DFT results

[PBEsol] InSb (indium antimonide) (space group #119), biaxially strained by +1.5% in the (001) plane: cell parameter a = 4.662 angstrom